Calculated properties

the (11-20) rhombohedral germanium(II) telluride surface (8.4 Å film) was studied in LDA, where its ionization energy equals 4.87 eV.